crystal & space group & system & method & calculated band gap [eV] \\
\hline
Ga2Al4N5P & P3m1 & - & HSE12 & 0.00 \\
SrPbTe$_{2}$ & P4/mmm & lattice parameters set to CaPbTe$_{2}$ values & DFT-HSE06 & 1.40 \\